Simulation summary

Task: estimate the r²SCAN+D4 result for Se<sub>3</sub>S<sub>3</sub>Cl<sub>6</sub> in R3.
Answer: average volume per atom 31.1 Å³/atom